Calculated properties

[a collision-limit estimate on r²SCAN-D4//PBE0-D3(BJ)] gas-phase reaction [Al(SH)3]2 → 2 Al(SH)3 (remark: not checked against measurements): log10 of an upper bound on the high-pressure rate constant in s⁻¹ (200 °C) = 3.5, log10 of an upper bound on the high-pressure rate constant in s⁻¹ (300 °C) = 6.3, log10 of an upper bound on the high-pressure rate constant in s⁻¹ (400 °C) = 8.2
[a collision-limit estimate on ωB97M(2)//PBE0-D3(BJ)] gas-phase reaction Fe(CO)4 → Fe(CO)3 + CO (remark: not checked against measurements; a ground state's spin is unsure): log10 of an upper bound on the high-pressure rate constant in s⁻¹ (200 °C) = -3.2, log10 of an upper bound on the high-pressure rate constant in s⁻¹ (300 °C) = 0.5, log10 of an upper bound on the high-pressure rate constant in s⁻¹ (400 °C) = 3.1
[a collision-limit estimate on r²SCAN-D4//PBE0-D3(BJ)] gas-phase reaction Rh(MeCp)(cod) → Rh(MeCp) + cod, cod: 1,5-cyclooctadiene (remark: not checked against measurements): log10 of an upper bound on the high-pressure rate constant in s⁻¹ (200 °C) = -21.1, log10 of an upper bound on the high-pressure rate constant in s⁻¹ (300 °C) = -13.7, log10 of an upper bound on the high-pressure rate constant in s⁻¹ (400 °C) = -8.5
[a collision-limit estimate on r²SCAN-D4//PBE0-D3(BJ)] gas-phase reaction ZnCl(NHtBu) → ZnCl + NHtBu (remark: not checked against measurements): log10 of an upper bound on the high-pressure rate constant in s⁻¹ (200 °C) = -14.6, log10 of an upper bound on the high-pressure rate constant in s⁻¹ (300 °C) = -8.8, log10 of an upper bound on the high-pressure rate constant in s⁻¹ (400 °C) = -4.7
[a collision-limit estimate on CCSD(T)//PBE0-D3(BJ)] gas-phase reaction Pt(EtCp)Me3 → Pt(EtCp)Me2 + Me (remark: not checked against measurements): log10 of an upper bound on the high-pressure rate constant in s⁻¹ (200 °C) = -5.7, log10 of an upper bound on the high-pressure rate constant in s⁻¹ (300 °C) = -1.4, log10 of an upper bound on the high-pressure rate constant in s⁻¹ (400 °C) = 1.6
[a collision-limit estimate on PBE0-D3(BJ)] the gas-phase reaction La(hmds)3 → La(hmds)2 + hmds, hmds: bis(trimethylsilyl)amido (remark: not checked against measurements): log10 of an upper bound on the high-pressure rate constant in s⁻¹ (200 °C) = -30.6, log10 of an upper bound on the high-pressure rate constant in s⁻¹ (300 °C) = -21.3, log10 of an upper bound on the high-pressure rate constant in s⁻¹ (400 °C) = -14.7
[a collision-limit estimate on ωB97M(2)//PBE0-D3(BJ)] gas-phase reaction GeI → Ge + I (remark: not checked against measurements; spin-orbit coupling is treated only roughly): log10 of an upper bound on the high-pressure rate constant in s⁻¹ (200 °C) = -15.5, log10 of an upper bound on the high-pressure rate constant in s⁻¹ (300 °C) = -10.3, log10 of an upper bound on the high-pressure rate constant in s⁻¹ (400 °C) = -6.6
[a collision-limit estimate on PBE0-D3(BJ)] gas-phase reaction GeHEt3 → GeHEt2 + Et (remark: not checked against measurements): log10 of an upper bound on the high-pressure rate constant in s⁻¹ (200 °C) = -13.1, log10 of an upper bound on the high-pressure rate constant in s⁻¹ (300 °C) = -7.2, log10 of an upper bound on the high-pressure rate constant in s⁻¹ (400 °C) = -3.1
[a collision-limit estimate on ωB97M-V//PBE0-D3(BJ)] gas-phase reaction GeH3(NHMe) → GeH3 + NHMe (remark: not checked against measurements): log10 of an upper bound on the high-pressure rate constant in s⁻¹ (200 °C) = -16.6, log10 of an upper bound on the high-pressure rate constant in s⁻¹ (300 °C) = -10.6, log10 of an upper bound on the high-pressure rate constant in s⁻¹ (400 °C) = -6.3
[a collision-limit estimate on ωB97M-V//PBE0-D3(BJ)] the gas-phase reaction Ti(NMe2)3(O2CH) → Ti(NMe2)3 + O2CH (remark: not checked against measurements): log10 of an upper bound on the high-pressure rate constant in s⁻¹ (200 °C) = -33.2, log10 of an upper bound on the high-pressure rate constant in s⁻¹ (300 °C) = -24.0, log10 of an upper bound on the high-pressure rate constant in s⁻¹ (400 °C) = -17.6
[a collision-limit estimate on PBE0-D3(BJ)] gas-phase reaction SOCl2 → SCl2 + O (remark: not checked against measurements): log10 of an upper bound on the high-pressure rate constant in s⁻¹ (200 °C) = -30.2, log10 of an upper bound on the high-pressure rate constant in s⁻¹ (300 °C) = -22.0, log10 of an upper bound on the high-pressure rate constant in s⁻¹ (400 °C) = -16.2
[a collision-limit estimate on CCSD(T)//PBE0-D3(BJ)] gas-phase reaction RuF → Ru + F (remark: not checked against measurements; spin-orbit coupling is treated only roughly): log10 of an upper bound on the high-pressure rate constant in s⁻¹ (200 °C) = -28.1, log10 of an upper bound on the high-pressure rate constant in s⁻¹ (300 °C) = -20.5, log10 of an upper bound on the high-pressure rate constant in s⁻¹ (400 °C) = -15.2
[a collision-limit estimate on ωB97M-V//PBE0-D3(BJ)] gas-phase reaction Se(NiPr2)2 → Se(NiPr2) + NiPr2 (remark: not checked against measurements): log10 of an upper bound on the high-pressure rate constant in s⁻¹ (200 °C) = 3.5, log10 of an upper bound on the high-pressure rate constant in s⁻¹ (300 °C) = 6.5, log10 of an upper bound on the high-pressure rate constant in s⁻¹ (400 °C) = 8.6
[a collision-limit estimate on r²SCAN-D4//PBE0-D3(BJ)] gas-phase reaction BMe2(OiPr) → BMe2 + OiPr (remark: not checked against measurements): log10 of an upper bound on the high-pressure rate constant in s⁻¹ (200 °C) = -39.6, log10 of an upper bound on the high-pressure rate constant in s⁻¹ (300 °C) = -29.2, log10 of an upper bound on the high-pressure rate constant in s⁻¹ (400 °C) = -21.9
[a collision-limit estimate on PBE0-D3(BJ)] gas-phase reaction BiF3 → BiF2 + F (remark: not checked against measurements): log10 of an upper bound on the high-pressure rate constant in s⁻¹ (200 °C) = -29.1, log10 of an upper bound on the high-pressure rate constant in s⁻¹ (300 °C) = -21.0, log10 of an upper bound on the high-pressure rate constant in s⁻¹ (400 °C) = -15.4
[a collision-limit estimate on r²SCAN-D4//PBE0-D3(BJ)] the gas-phase reaction TeMe(OSiMe3) → TeMe + OSiMe3 (remark: not checked against measurements; spin-orbit coupling is treated only roughly): log10 of an upper bound on the high-pressure rate constant in s⁻¹ (200 °C) = -9.3, log10 of an upper bound on the high-pressure rate constant in s⁻¹ (300 °C) = -4.4, log10 of an upper bound on the high-pressure rate constant in s⁻¹ (400 °C) = -1.0